Computed values

According to r²SCAN, the NiGeO3 (0001) surface [R-3, #148] (film thickness 13.6 Å) has a net spin moment of 0.40 μB per atom. At the r2SCAN+SOC level, Au2SnBi [P-6m2, #187] (remark: doubtful: it includes the strain energy of another functional's geometry) shows a heat of formation of -0.04 eV/atom. At the PET-OMat-S (machine-learned potential) level, a neutral Te interstitial in Zn2SeTe [P3m1] (36-atom cell, from the pure elements) shows an E_form of 2.12 eV. At the LDA+U level, LaCoC [P42/mmc, #131] (remark: doubtful: the k-mesh, or the interpolation on it, may be too coarse) shows a D(E) averaged from about 0.4 eV below to about 0.4 eV above EF of 0.730 states/eV per atom. According to DFT-LDA, I_Se (site 3 of 3) in CdZn2Se3 [Cc, #9] (1 out of 18) (remark: doubtful: it includes the strain energy of another functional's geometry) has a substitutional energy of 1.27 eV. At the r²SCAN level, Vac_Li^{0} in LiNb2O4 [Pnnm, #58] (28-atom supercell) shows a D(E) averaged from about 0.4 eV below to about 0.4 eV above EF of 0.522 states/eV per atom. According to r²SCAN, the Pt7Ag4 (001) surface [C2/m, #12] (film thickness 20.1 Å) has a surface formation energy of 1.63 J m⁻². According to r²SCAN, Sn substituting for Te in PtTe2 [P-3m1] (8.33% Sn) has a D(E) averaged from about 0.4 eV below to about 0.4 eV above EF of 0.316 states/eV per atom. At the r²SCAN level, Pb_In in LaNi2In [Pmma, #51] (1 out of 8) shows a D(E) averaged from about 0.4 eV below to about 0.4 eV above EF of 0.646 states/eV per atom. According to LAK, Y3Ir2NiAl3 [P31m, #157] has a D(E) averaged from about 0.4 eV below to about 0.4 eV above EF of 0.558 states/eV per atom. According to r2SCAN+D3(BJ), the LaIrAl3 (100) surface [I4mm, #107] (film thickness 4.3 Å) has a WF of 3.01 eV. According to r²SCAN, Sn_Mg in MgYAl4 [P-3m1, #164] (1 out of 6) has a length of lattice vector a of 5.538 Å, a unit-cell parameter c of 8.741 Å, a ⟨d⟩ from the doped site to its 16 NNs of 3.250 Å and a volume change per atom of 0.622 %. According to MS-B86bl, Vac_S^{0} (site 1 of 4) in TaNb2WS8 [Imm2, #44] (24-atom supercell) (remark: doubtful: the cells may differ in a second way, such as a distortion that only some of them made, so their differences needn't come from the stated change) has a D(E) averaged from about 0.4 eV below to about 0.4 eV above EF of 0.495 states/eV per atom. At the DFT-LDA level, the (100) surface of Hf4CN [I41md] (11.3 Å film) (remark: doubtful: it includes the strain energy of another functional's geometry) shows a surface formation energy of 2.71 J m⁻². According to PET-OMAD-S (machine-learned potential), Nb4Cu8AlGa3 [I4/mmm] has a Voigt–Reuss–Hill shear modulus of 45.30 GPa, an E_VRH of 122.8 GPa, a highest zone-center phonon frequency of the computed cell of 310.9 cm⁻¹, an alloy formation enthalpy from the P4/mmm parent compounds NbCu2Al and NbCu2Ga of -0.289 meV atom⁻¹, a VRH Poisson's ratio of 0.356 and an isotropic aggregate VP of 4.889 km/s. According to EAM (force field), PtAu4Cu5 [P4/mmm] (remark: without LO-TO splitting) has a highest optical phonon frequency at Γ of 211 cm⁻¹.